DFT results

Compound & Symmetry & Case & Functional & Remark & Result & measured \\
\hline
CaLaIrZn & Amm2 & - & DFT-PBEsol & - & atomic volume 23.7 Å^3/atom & - \\
In4AlP4Sb & Imm2 & - & GFN1-xTB (tight binding) & without LO-TO splitting & highest Γ-point phonon frequency 368 cm⁻¹ & - \\
AgCu$_4$CoSn$_2$ & Pmm2, No. 25 & (010) in-plane biaxial strain of -2% & DFT-r2SCAN & - & longest Sn bond length in the first coordination shell 3.071 Å; strain perpendicular to the (010) plane 3.501 % & - \\
ordered AlP$_{0.25}$As$_{0.25}$Sb$_{0.5}$ & Cm, No. 8 & - & DFT-PBEsol & - & atomic volume 25.2 Å^3/atom & - \\
TaTi$_3$V$_6$W$_2$ & R-3m, No. 166 & R-3m-ordered, unlike-pair fraction 38% & DFT-r2SCAN & - & formation energy from the elements 0.00 eV/atom & - \\
Ta$_2$NbMo$_3$ & I4/mmm, No. 139 & (001) in-plane biaxial strain of -0.75% & DFT-r2SCAN & - & atomic volume 16.5 Å^3/atom & - \\
Cu$_5$Sn$_4$ & I4/mmm, No. 139 & - & DFT-r2SCAN & - & formation energy from the elements 0.20 eV/atom & - \\
Sc$_4$IrNi$_2$Zn & R-3m, No. 166 & uniaxial strain ε = -1% along [1-100] & PBEsol+DMFT & - & maximum long-time d-shell magnetic moment in the paramagnetic phase 0.089 μB; largest instantaneous d-shell magnetic moment 1.016 μB; quasiparticle mass enhancement 1/Z 1.141 & - \\
krypton (Kr) & Fm-3m, No. 225 & - & PET-OMat-S+D3(BJ) (machine-learned potential) & - & bulk modulus B 4 GPa & Kr (fcc, Fm-3m): bulk modulus 3.5 GPa (0 K, adiabatic) \\
Cd8SSe2Te5 & Pmm2 & - & DFT-PBEsol & - & formation energy from the elements -0.44 eV/atom & - \\
TaMo$_8$ & I4/mmm, No. 139 & (100) in-plane biaxial strain of +1% & DFT-PBEsol & - & atomic volume 15.7 Å^3/atom & - \\
Hg$_4$Zn$_2$S$_3$Te$_3$ & P3m1, No. 156 & - & DFT-PBEsol & - & bulk modulus B 52 GPa & - \\